Computed values

Q: What does HSE12 give for a (001)-oriented surface of Ir4BaGe6 [No. 121] (4.5 Å film)?
A: The work function φ is 4.86 eV.

Task: estimate the BEEF-vdW result for a (10-11)-oriented surface of Mo3N2 [No. 167] (4.2 Å film).
Answer: work function φ 4.05 eV